Computed values

As measured, InS (Pnnm) has a formation enthalpy of -138.1 kJ/mol, or -0.7157 eV/atom (298.15 K). Calculations on InS (P63/mmc) with r2SCAN+rVV10 yield an energy of formation of -0.69 eV/atom.